DFT results

formula & symmetry & case & theory & remark & result \\
\hline
an O vacancy holding one H in amorphous In-Ga-Zn oxide (In:Ga:Zn = 3:1:2) & - & charge 0, with H bonded to Ga at 1.67 Å, In at 2.09 Å, In at 2.43 Å, and 2.52 Å from the nearest O & DFT (r2SCAN) & a learned potential made the glass & net atomic charge of H from Bader analysis -0.48 e \\
diamond cubic Si & Fd-3m & interstitial Zn, net spin 1 μB at charge +1 and 0 μB at charge 0 & hybrid DFT (HSE06) & such values missed their lab check & PL FWHM (0 K, electron capture, initial charge +1) 0.04 eV; emission FWHM at 0 K for hole capture in charge state 0 0.04 eV \\
underdense amorphous InGaZnO4 of density 4.75 g/cm³ & - & O atom (bonded to 3 In and 1 Ga; 2.96 Å from the defect) at an O vacancy (charge 0; the missing O was bonded to 3 In; nearest metals In at 1.8 Å, In at 1.9 Å, In at 2.3 Å, Ga at 3.2 Å and Zn at 3.6 Å) & DFT (r2SCAN) & not checked against measurements; a learned potential made the glass; with the core hole its sign may differ & initial-state contribution to the O 1s binding energy shift from the average over O atoms in the defect-free film -0.12 eV; initial-state contribution to the O 1s binding energy shift, referenced to the same atom with no defect present 0.13 eV \\
gas-phase reaction SiH2Cl2 + HF → SiHFCl2 + H2 & - & - & transition-state theory on r²SCAN-D4//PBE0-D3(BJ) & not checked against measurements; the barrier from the reactants' complex may be much higher & base-10 logarithm of the per-molecule reaction rate in s⁻¹ at 200 °C and p(co-reactant) = 100 Pa -8.4; base-10 logarithm of the per-molecule reaction rate in s⁻¹ at 300 °C and p(co-reactant) = 100 Pa -6.4; base-10 logarithm of the per-molecule reaction rate in s⁻¹ at 400 °C and p(co-reactant) = 100 Pa -4.9 \\